Computed values

| compound | system | functional | remark | min. d(Al–O), adsorbate Al to surface O [Å] | largest Al-C bond length change, adsorbed minus free molecule [Å] |
|---|---|---|---|---|---|
| Al2Me6 adsorbed on hydroxylated α-Al2O3(0001), with 15.3 bridging OH per nm² | coverage 0.73 per nm², intact | r2SCAN+rVV10 | partly dissociated, with a bond stretched by over 18% | 1.90 | 2.950 |